First-principles data

rock-salt PbTe (Fm-3m); HSE06+SOC; undoped carriers of each sign (300 K) 4.2e+16 per cm³; undoped carriers of each sign (600 K) 1.4e+18 per cm³; undoped carriers of each sign (900 K) 7.6e+18 per cm³
BaPdTeO6 (P312); r2SCAN; vibrational free energy (50 K) 69 meV/atom; vibrational free energy (100 K) 67 meV/atom; vibrational free energy (200 K) 57 meV/atom; vibrational free energy (298 K) 40 meV/atom; vibrational free energy (600 K) -48 meV/atom; vibrational free energy (1000 K) -218 meV/atom
BaAg2SiTe2Se2 (C2, monoclinic); r²SCAN+rVV10 and r²SCAN; elastic constant (C46) -1.4 GPa
Sr4P2Se (Fd-3m, cubic), at 600 kelvin; r²SCAN+rVV10; frequency below which heat is carried (50%) 36 cm-1; frequency below which heat is carried (90%) 101 cm-1